Calculated properties

amorphous InGaZnO4 of low density (5.53 g/cm³), O atom (bonded to 2 Ga and 2 Zn; to 1 Ga and 2 Zn without the defect; 3.44 Å from the defect) at an O vacancy holding one H (charge -1; as H on metal; the missing O was bonded to 2 In and 1 Ga; nearest metals In at 1.4 Å, In at 2.1 Å, Ga at 2.7 Å, Ga at 3.2 Å and Zn at 3.2 Å); r²SCAN (remark: not checked against measurements; a learned potential made the glass; it may ionize in a larger cell; metals trap two of the electrons, and in HSE06 such forms are almost never as stable as charge +1; without the cell's charged background, about 0.2 eV higher per unit of positive charge; with the core hole its sign may differ); initial-state O 1s binding-energy shift (relative to its element's mean in the defect-free film): -0.40 eV; initial-state O 1s binding-energy shift (relative to the same atom without the defect): 0.41 eV